First-principles data

Calculations on the point defect Ta_Sb in orthorhombic Sb2Se3 (Wyckoff position 4c, coordinated by 5 Se at an average distance of 2.84 Å) with DD-RSH-CAM yield a zero phonon line (hole capture at charge +1) of 1.00 eV.
With DFT-HSE06, we obtain for the point defect Ru_i in ordered Mg0.5Zn0.5Se in P-4m2, no. 115 (alloy with ordered site occupancies) (remark: a lower state may be missing; this method missed its lab check on levels) a zero phonon line (electron capture at charge +2) of 1.76 eV, a relaxation energy (electron capture at charge +2) of 0.57 eV, a mean phonon energy (electron capture at charge +2) of 21 meV, a lower bound on the Huang Rhys factor (electron capture at charge +2) of 27.1, a classical barrier to nonradiative capture (electron capture at charge +2) of 0.63 eV and an emission peak if radiative (electron capture at charge +2) of 1.19 eV.
Calculations on a substitutional vanadium impurity at the scandium site in ordered Sc0.125Al0.875N in Cm, no. 8 (alloy with ordered site occupancies) with r2SCAN with HSE06 band edges (remark: this method missed its lab check on levels) yield a zero phonon line (hole capture at charge 0) of 2.88 eV, a relaxation energy (hole capture at charge 0) of 0.67 eV, a mean phonon energy (hole capture at charge 0) of 88 meV, a lower bound on the Huang Rhys factor (hole capture at charge 0) of 7.6, a classical barrier to nonradiative capture (hole capture at charge 0) of 1.83 eV and an emission width at 300 K (hole capture at charge 0) of 0.59 eV.
With r2SCAN with HSE06 band edges, we obtain for the point defect Co_Hf in ordered Hf0.5Zr0.5O2 in P-1, no. 2 (alloy with ordered site occupancies) (remark: this method missed its lab check on levels) a zero phonon line (electron capture at charge -1) of 3.01 eV, a relaxation energy (electron capture at charge -1) of 0.83 eV, a mean phonon energy (electron capture at charge -1) of 70 meV, a lower bound on the Huang Rhys factor (electron capture at charge -1) of 11.8, a classical barrier to nonradiative capture (electron capture at charge -1) of 1.43 eV and an emission width at 300 K (electron capture at charge -1) of 0.61 eV.
Calculations on Pd on In's site in InAl7N8 in Cm (an ordered alloy) with DD-RSH-CAM yield a zero phonon line (hole capture at charge -1) of 2.97 eV, a relaxation energy (hole capture at charge -1) of 0.54 eV, a mean phonon energy (hole capture at charge -1) of 80 meV, a lower bound on the Huang Rhys factor (hole capture at charge -1) of 6.8, a classical barrier to nonradiative capture (hole capture at charge -1) of 2.73 eV and an emission peak if radiative (hole capture at charge -1) of 2.43 eV.